1. ordered Mg0.5Hg0.5S in #115: PBEsol elastic stiffness constant C13 51.92 GPa, elastic stiffness constant C33 65.21 GPa, elastic stiffness constant C44 24.56 GPa, VRH Poisson's ratio 0.370, polycrystalline longitudinal elastic wave velocity v_l 4.016 km s⁻¹, polycrystalline transverse sound velocity 1.824 km s⁻¹
2. CdHgMgS3 in #156: PBEsol elastic stiffness constant C13 42.18 GPa, elastic stiffness constant C33 91.31 GPa, elastic stiffness constant C44 14.83 GPa, VRH Poisson's ratio 0.370, polycrystalline longitudinal elastic wave velocity v_l 4.082 km s⁻¹, polycrystalline transverse sound velocity 1.855 km s⁻¹
3. Ag3In in #187: PBEsol elastic stiffness constant C13 72.22 GPa, elastic stiffness constant C33 163.5 GPa, elastic stiffness constant C44 32.20 GPa, VRH Poisson's ratio 0.368, polycrystalline longitudinal elastic wave velocity v_l 3.664 km s⁻¹, polycrystalline transverse sound velocity 1.673 km s⁻¹
4. scandium tantalate in #119: PBE elastic stiffness constant C13 117.0 GPa, elastic stiffness constant C33 182.7 GPa, elastic stiffness constant C44 35.57 GPa, VRH Poisson's ratio 0.351, polycrystalline longitudinal elastic wave velocity v_l 6.373 km s⁻¹, polycrystalline transverse sound velocity 3.055 km s⁻¹